{"formula": "dried a-SiO2 with strained, exposed Si atoms and 1.4 free OH groups per nm²", "case": "C atom (bonded to 3 H and Si; C-Si 1.86 Å; one of 2 alike) of intact adsorbed SiMe3(OEt), 0.69 nm⁻² coverage", "xc": "HSE06 ΔSCF on r²SCAN+rVV10 geometries", "remark": "not checked against measurements; one small patch, and a learned potential made the glass; the surface is metastable, as it has a lower form", "core-level C 1s binding-energy shift (relative to C bonded to 3 H and Si in gaseous SiMe3(OEt)) [eV]": 0.82}
{"formula": "pristine TiN(100)", "case": "C atom (in C2H6N; bonded to 3 H and N; one of 2 alike) of reacted Sn(NMe2)4 (split into C6H18N3Sn (on Ti) and C2H6N (on Ti)), 0.86 nm⁻² coverage", "xc": "r²SCAN ΔSCF on r²SCAN+rVV10 geometries", "remark": "not checked against measurements; other products may be lower", "Fermi-referenced carbon 1s binding energy plus the adsorbate-free surface's work function, minus the 1s binding energy of carbon bonded to 3 H and N in gaseous Sn(NMe2)4 [eV]": -2.29, "initial-state component of the C 1s chemical shift with respect to carbon bonded to 3 H and one N in gaseous tetrakis(dimethylamino)tin, after adding the work function of the surface before adsorption [eV]": -0.31, "final-state (screening) part of the C 1s shift (relative to C bonded to 3 H and N in gaseous Sn(NMe2)4, after adding the adsorbate-free surface's work function) [eV]": -1.98}
{"formula": "clean (111) surface of rhodium", "case": "C atom (bonded to 3 F, and to Rh of the surface) of intact adsorbed CF3, 1.01 nm⁻² coverage", "xc": "PBEsol ΔSCF on r²SCAN+rVV10 geometries", "remark": "not checked against measurements", "work-function-corrected C 1s binding energy shift vs. C with 4 bonded H neighbours in CH4 vapour (Φ of the adsorbate-free surface added) [eV]": 3.62}
{"formula": "pristine RuAl(110)", "case": "C atom (bonded to 2 H and C, and to 2 Ru of the surface; one of 2 alike) of intact adsorbed (2,4-dimethylpentadienyl)(ethylcyclopentadienyl)ruthenium, 1.00 nm⁻² coverage", "xc": "r²SCAN ΔSCF on r²SCAN+rVV10 geometries", "remark": "not checked against measurements; partly dissociated, with a bond stretched by over 18%", "core-level C 1s binding-energy shift (relative to C bonded to 2 H, C and Ru in gaseous Ru(EtCp)(dmpd), after adding the adsorbate-free surface's work function) [eV]": -0.15, "initial-state part of the C 1s shift (relative to C bonded to 2 H, C and Ru in gaseous Ru(EtCp)(dmpd), after adding the adsorbate-free surface's work function) [eV]": 2.23, "final-state (screening) part of the C 1s shift (relative to C bonded to 2 H, C and Ru in gaseous Ru(EtCp)(dmpd), after adding the adsorbate-free surface's work function) [eV]": -2.38}